RbRuBrF5 in P21/m | r2SCAN+rVV10 | energy of formation: -2.11 eV/atom